Simulation summary

Q: What does r2SCAN+rVV10 give for CdZn4S4Te [No. 160]?
A: The electron band mass is 0.17 m_e.

Q: What does r2SCAN give for In2Ga5N7 [No. 119]?
A: The electron band mass is 0.12 m_e.

Task: estimate the LDA result for half-Heusler LiCaP [F-43m].
Answer: electron band mass 0.63 m_e

Q: What does r2SCAN+D3(BJ) give for Sc2BrCl5 [P1] (remark: doubtful)?
A: The electron band mass is 3.11 m_e.

Task: estimate the r2SCAN+D3(BJ) result for K2BaTa2O7 [No. 139].
Answer: electron band mass 0.46 m_e

Task: estimate the r2SCAN result for In3Ga3Sb2AsP3 [Cm].
Answer: electron band mass 0.06 m_e

Task: estimate the LDA result for Sr2YAgSe4 [No. 10].
Answer: electron band mass 0.43 m_e

Q: What does vdW-DF-cx give for TiSiC2 [No. 186]?
A: The electron band mass is 0.36 m_e.

Task: estimate the r2SCAN result for CsRbCaClI3 [No. 44].
Answer: electron band mass 0.36 m_e

Task: estimate the PBEsol result for CdZn2S3 [No. 156] ((11-20) in-plane biaxial strain of +0.8%).
Answer: electron band mass 0.15 m_e

Task: estimate the r2SCAN result for Sr2OIBr [Ima2].
Answer: electron band mass 0.34 m_e

Q: What does LDA give for ordered PbSe0.8Te0.2 [No. 160] (remark: doubtful: the gap is so narrow that the bands may be inverted)?
A: The electron band mass is 0.31 m_e.

Q: What does HISS give for Au2HgSiTe4 [I-42m]?
A: The electron band mass is 0.03 m_e.

Q: What does r2SCAN+D3(BJ) give for AlGeTe [No. 166]?
A: The electron band mass is 0.09 m_e.

Task: estimate the PBEsol result for Ti2Ni2GeSi [R3m].
Answer: electron band mass 0.89 m_e

Q: What does HSE06 give for Mg3Zn4Se7 [R3m]?
A: The electron band mass is 0.16 m_e.